Within r²SCAN+rVV10, ThIr3Ge2 (P6/mmm) is found to have a bulk modulus of 223 GPa, an elastic shear modulus of 110 GPa and an elastic modulus of 284 GPa.

TlLuTe2 (P-3m1) was studied in r²SCAN+rVV10, where its bulk modulus equals 37 GPa, its elastic shear modulus equals 21 GPa and its elastic modulus equals 53 GPa.